Calculated properties

Calculations on the H3C–Si(CH2)–NH–Si–H dimer under +1.5% strain with PBE yield an energy cost of strain and steric crowding of 1.41 eV per dimer and an ionization potential of 3.63 eV.
Calculations on HO–Si(O)–S–Si–NH2 dimers at −1% strain with PBE yield an energy cost of strain and steric crowding of 0.93 eV per dimer and an ionization potential of 4.35 eV.
Calculations on the H–Si–Si–SH dimer with S inserted into the dimer bond (+1% applied strain) with PBE yield an energy cost of strain and steric crowding of 0.25 eV per dimer and an ionization potential of 5.07 eV.
Calculations on the H2N-Si-Si(NH)-H dimer structure (ε = +1.5%) with PBE yield an energy cost of strain and steric crowding of 1.15 eV per dimer and an ionization potential of 3.99 eV.
Calculations on the H3CO–Si–CH2–Si(O)–OH surface dimer with PBE yield an energy cost of strain and steric crowding of 0.88 eV per dimer and an ionization potential of 4.10 eV.
With PBE, we obtain for the +1%-strained F–Si(O)–CH2–Si–CH3 dimer configuration an energy cost of strain and steric crowding of 1.11 eV per dimer.
Calculations on the Si(O)(O)–Si dimer terminated by F (left) and CH3 (right) and strained by +1% with PBE yield an energy cost of strain and steric crowding of 0.69 eV per dimer.
Calculations on the HO–Si(NH)–CH2–Si–F dimer under +0.5% strain with PBE yield an energy cost of strain and steric crowding of 1.00 eV per dimer.
With PBE, we obtain for the HO–Si(NH)(O)–CH2–Si–H dimer under +0.5% strain an energy cost of strain and steric crowding of 1.14 eV per dimer and an ionization potential of 4.32 eV.
Calculations on the HO-Si(NH)-S-Si-OH dimer configuration with PBE yield an energy cost of strain and steric crowding of 0.89 eV per dimer and an ionization potential of 4.69 eV.
Calculations on the H–Si–Si–OCH3 dimer with S inserted into the dimer bond (−1% applied strain) with PBE yield an energy cost of strain and steric crowding of 0.23 eV per dimer and an ionization potential of 4.29 eV.
Calculations on NC–Si–O–Si(O)–H dimers at −1% strain with PBE yield an energy cost of strain and steric crowding of 1.07 eV per dimer and an ionization potential of 6.70 eV.
Calculations on the Si dimer terminated by F on the left atom and NH2 on the right at a strain of −1% with PBE yield an energy cost of strain and steric crowding of 0.13 eV per dimer and an ionization potential of 4.65 eV.
With PBE, we obtain for the CH2-bridged silicon dimer terminated by H3C (left) and OCH3 (right) at a strain of +0.5% an energy cost of strain and steric crowding of 0.93 eV per dimer and an ionization potential of 3.46 eV.
Calculations on H3CO–Si–Si–CH3 dimers at +1% strain with PBE yield an energy cost of strain and steric crowding of 0.21 eV per dimer and an ionization potential of 3.60 eV.
Calculations on H3C–Si–O–Si(NH)–OCH3 dimers at −1% strain with PBE yield an energy cost of strain and steric crowding of 1.02 eV per dimer and an ionization potential of 3.45 eV.
With PBE, we obtain for the HCC–Si(NH)–Si–H surface dimer at −1% strain an energy cost of strain and steric crowding of 1.19 eV per dimer and an ionization potential of 3.67 eV.
With PBE, we obtain for the F–Si–CH2–Si(NH)–NH2 dimer under −1% strain an energy cost of strain and steric crowding of 1.33 eV per dimer and an ionization potential of 3.93 eV.
With PBE, we obtain for the HCC–Si–Si–H dimer with O inserted into the dimer bond (−1% applied strain) an energy cost of strain and steric crowding of 0.29 eV per dimer and an ionization potential of 4.11 eV.